Crystal  Space group  System  Theory  Result
BiCaFS2  No. 129  H interstitial defect  r²SCAN+rVV10, against HSE06's band edges  formation energy of interstitial H⁺ at the valence-band top 0.11 eV
BeGeN2  No. 33  H interstitial defect  r²SCAN, against HSE06's band edges  formation energy of interstitial H⁺ at the valence-band top -0.28 eV
rock-salt ZnO  Fm-3m  interstitial H  r²SCAN, against HSE06's band edges  formation energy of interstitial H⁺ at the valence-band top -0.49 eV
CI2Y2  No. 164  H interstitial defect  r²SCAN+rVV10, against HSE06's band edges  formation energy of interstitial H⁺ at the valence-band top -0.80 eV
Ag2HgGeTeSe3  Cm  interstitial H  r²SCAN+rVV10, against HSE06's band edges  formation energy of interstitial H⁺ at the valence-band top 0.90 eV
AgSTl  No. 62  H interstitial defect  r²SCAN, against HSE06's band edges  formation energy of interstitial H⁺ at the valence-band top 0.51 eV
Cu2HgS3SnTe  No. 8  H interstitial defect  r²SCAN, against HSE06's band edges  formation energy of interstitial H⁺ at the valence-band top 0.85 eV
Cu2HgS2Se2Sn  No. 5  H interstitial defect  r²SCAN, against HSE06's band edges  formation energy of interstitial H⁺ at the valence-band top 0.85 eV
AuBaErSe3  No. 63  H interstitial defect  the study of a defect (r²SCAN+rVV10, against HSE06's band edges)  formation energy of interstitial H⁺ at the valence-band top 1.04 eV; defect's formation energy in mid-gap, under the growth that favours it 2.00 eV
alpha-niobium(IV) oxide  No. 88  H interstitial defect  r²SCAN, against HSE06's band edges  formation energy of interstitial H⁺ at the valence-band top 0.74 eV